Calculations on V substituting for Ti in Hf2NbTi2C5 (R-3m) (1 in 8) with r2SCAN meta-GGA yield a substitution energy of 1.28 eV.